{"compound": "a-InGaZnO4 at a low density of 5.24 g/cm³", "system": "Ga atom (bonded to 4 O; 3.12 Å from the defect) at an O vacancy (charge +2; the missing O was bonded to 2 In and 1 Zn; nearest metals In at 2.0 Å, In at 2.1 Å, Zn at 2.3 Å, Ga at 3.1 Å and Zn at 3.2 Å)", "method": "LAK on r²SCAN geometries", "remark": "such values missed their lab check; a learned potential made the glass; includes a lasting rearrangement of the glass", "⁷¹Ga C_Q [MHz]": 27.4}